Computed values

Crystal; Method; Remark; Result
SnS2/W0.25Mo0.75Se2 vdW heterojunction; r2SCAN+rVV10 with HSE06 band edges; this method failed a lab check: barrier for holes; valence band offset of W0.25Mo0.75Se2 with respect to SnS2 1.82 eV
LaOBr on BiITe; r2SCAN+rVV10 with HSE06 band edges; this method failed a lab check: barrier for holes; valence band offset of BiITe with respect to LaOBr 2.14 eV
BN on PdSe2; r2SCAN+rVV10 with HSE06 band edges; this method failed a lab check: barrier for holes; valence band offset of PdSe2 with respect to BN 0.780 eV
SnSb2Te4/MoSeTe vdW heterojunction; r2SCAN+rVV10 with HSE06 band edges; this method failed a lab check: barrier for holes; valence band offset of MoSeTe with respect to SnSb2Te4 -0.0737 eV
CF/TiNBr vdW heterojunction; r2SCAN+rVV10 with HSE06 band edges; this method failed a lab check: barrier for holes; valence band offset of TiNBr with respect to CF 2.09 eV
PtTe2/WSeS vdW heterojunction; r2SCAN+rVV10 with HSE06 band edges; this method failed a lab check: barrier for holes; valence band offset of WSeS with respect to PtTe2 -1.27 eV
MoSeTe/WSTe vdW heterojunction; r2SCAN+rVV10 with HSE06 band edges; this method failed a lab check: barrier for holes; valence band offset of WSTe with respect to MoSeTe 0.362 eV
Ca(OH)2 on In2Se3-tet; r2SCAN+rVV10 with HSE06 band edges; this method failed a lab check: barrier for holes; valence band offset of In2Se3-tet with respect to Ca(OH)2 0.623 eV
MgBr2 on arsenene; r2SCAN+rVV10 with HSE06 band edges; this method failed a lab check: barrier for holes; valence band offset of arsenene with respect to MgBr2 2.41 eV
HfSeS/PtS2 vdW heterojunction; r2SCAN+rVV10 with HSE06 band edges; this method failed a lab check: barrier for holes; valence band offset of PtS2 with respect to HfSeS -0.756 eV
GaS/ZrNCl vdW heterojunction; r2SCAN+rVV10 with HSE06 band edges; this method failed a lab check: barrier for holes; valence band offset of ZrNCl with respect to GaS -0.605 eV
PtSSe/MgAl2Se4 vdW heterojunction; r2SCAN+rVV10 with HSE06 band edges; this method failed a lab check: barrier for holes; valence band offset of MgAl2Se4 with respect to PtSSe 0.610 eV
MgI2/PtSSe vdW heterojunction; r2SCAN+rVV10 with HSE06 band edges; this method failed a lab check: barrier for holes; valence band offset of PtSSe with respect to MgI2 0.784 eV
GaTe/PtSe2 vdW heterojunction; r2SCAN+rVV10 with HSE06 band edges; this method failed a lab check: barrier for holes; valence band offset of PtSe2 with respect to GaTe -0.146 eV
PtTeS on HfS2; r2SCAN+rVV10 with HSE06 band edges; this method failed a lab check: barrier for holes; valence band offset of HfS2 with respect to PtTeS -0.389 eV
CH/W0.5Mo0.5S2 vdW heterojunction; r2SCAN+rVV10 with HSE06 band edges; this method failed a lab check: barrier for holes; valence band offset of W0.5Mo0.5S2 with respect to CH -0.681 eV
MoO3/Bi2Se3 vdW heterojunction; r2SCAN+rVV10 with HSE06 band edges; "unreliable, as it has next to no gap; this method failed a lab check: barrier for holes"; valence band offset of Bi2Se3 with respect to MoO3 2.65 eV
SnSe2/WTe2 vdW heterojunction; r2SCAN+rVV10 with HSE06 band edges; "unreliable, as it has next to no gap; this method failed a lab check: barrier for holes"; valence band offset of WTe2 with respect to SnSe2 1.46 eV
PtSeS/MoTe2 vdW heterojunction; r2SCAN+rVV10 with HSE06 band edges; this method failed a lab check: barrier for holes; valence band offset of MoTe2 with respect to PtSeS 1.44 eV
GaGeTe on WTe2; r2SCAN+rVV10 with HSE06 band edges; this method failed a lab check: barrier for holes; valence band offset of WTe2 with respect to GaGeTe 0.572 eV
GaTe/ZrS3 vdW heterojunction; r2SCAN+rVV10 with HSE06 band edges; this method failed a lab check: barrier for holes; valence band offset of ZrS3 with respect to GaTe -0.910 eV
BiClTe/BiOI vdW heterojunction; r2SCAN+rVV10 with HSE06 band edges; this method failed a lab check: barrier for holes; valence band offset of BiOI with respect to BiClTe -0.881 eV
HfSeS/SnS vdW heterojunction; r2SCAN+rVV10 with HSE06 band edges; this method failed a lab check: barrier for holes; valence band offset of SnS with respect to HfSeS 0.830 eV
W0.25Mo0.75Se2/PtTeS vdW heterojunction; r2SCAN+rVV10 with HSE06 band edges; this method failed a lab check: barrier for holes; valence band offset of PtTeS with respect to W0.25Mo0.75Se2 -0.815 eV